First-principles data

compound & space group & method & energy of formation [eV per atom] \\
\hline
NdIr2P2 & P4/nmm & r2SCAN & -1.1 \\
HgZn3Te4 & I-42m & r2SCAN+rVV10 & -0.4 \\